Compound, Symmetry, Case, Method, Remark, Result
cubic gallium phosphide, -, nearest-neighbor O_P–Vac_Ga pair, r2SCAN, -, lowest energy found relative to the nearest-neighbour configuration for defects 4.52 Å apart in charge state -2 1.37 eV
triclinic CrCu2Ba2F12, "P-1, No. 2", "(1-10)-oriented surface, top layer F, then F, F and Cu", r2SCAN, -, site-projected magnetic moment of the outermost Cu atoms 0.79 μ_B; site-projected magnetic moment of the outermost Cr atoms 1.85 μ_B
tetragonal niobium phosphide, "I4_1md, No. 109", dilute Ag solute, r2SCAN, it replaces Nb; with a chemical potential of -2.11 eV for the replaced atom, solution enthalpy referenced to the pure solute element 2.38 eV
Ag3NbS4, P-43m, Nb on Ag's site, r²SCAN+rVV10 with HSE06 band edges, -, no-phonon line energy for electron trapping by the defect in charge state +1 1.65 eV; relaxation energy for electron capture in charge state +1 0.06 eV; photoluminescence peak energy for radiative recombination of a conduction-band electron with the defect in charge state +1 1.59 eV; luminescence band width at 300 K for capture of an electron by the defect with charge +1 0.13 eV
Zr8C2N3, C2/m, "(310) surface, ending in Zr over half a plane of Zr and N", r2SCAN, -, surface energy 2.18 J/m2
wurtzite aluminum nitride, -, "migration of the Ca interstitial, q = +2", HSE06, -, energy barrier for migration within the (0 0 1) plane 0.74 eV
K2LiInAs2, Cmce, "Sn on In's site, in the growth that favours it most", r²SCAN+rVV10 with HSE06 band edges, -, formation energy in the +1 charge state with the Fermi level at the valence band maximum -0.55 eV; formation energy in the 0 charge state with the Fermi level at the valence band maximum 0.77 eV; formation energy in the -1 charge state with the Fermi level at the valence band maximum 2.33 eV
alpha-alumina, -, nearest-neighbor La_Al–Mg_Al pair, HSE06, -, "binding energy Eb (La_Al^{••} + Mg_Al^{×} ⇌ (La_Al–Mg_Al)^{••}, positive = bound) 0.63 eV; binding energy Eb (La_Al^{•} + Mg_Al′ ⇌ (La_Al–Mg_Al)^{×}, positive = bound) 0.78 eV; binding energy Eb (La_Al^{×} + Mg_Al′ ⇌ (La_Al–Mg_Al)′, positive = bound) 0.07 eV"
rhombohedral Sn3TeSe8, "R-3m, No. 166", "Vac_Te center, under the most favorable growth conditions for the defect", r²SCAN+rVV10 with HSE06 band edges, -, E_form (EF at midgap) 1.50 eV
monoclinic InCaF5, "C2/c, No. 15", Mg_In center, r²SCAN with HSE06 band edges, further charges may be stable, no-phonon line energy for electron trapping by the defect in charge state 0 3.97 eV; relaxation energy for electron capture in charge state 0 2.51 eV; mean energy of the phonons coupled to electron capture by a center of charge 0 52 meV; lower limit of the Huang-Rhys parameter for electron capture at q = 0 48.6; configuration-coordinate crossing-point barrier for electron capture by the 0 charge state 0.21 eV; photoluminescence peak energy for radiative recombination of a conduction-band electron with the defect in charge state 0 1.46 eV
orthorhombic NbAgRb2S4, "Fddd, No. 70", N_S center, r²SCAN+rVV10 with HSE06 band edges, further charges may be stable, number of unpaired spins in charge state 0 1; number of unpaired spins in charge state -1 0.00
4H-silicon carbide, -, nearest-neighbor Ge_Si–Ti_Si pair, r2SCAN, -, "binding energy Eb (Ge_Si^{×} + Ti_Si^{×} ⇌ (Ge_Si–Ti_Si)^{×}, positive = bound) -0.02 eV; binding energy Eb (Ge_Si^{×} + Ti_Si′ ⇌ (Ge_Si–Ti_Si)′, positive = bound) -0.04 eV"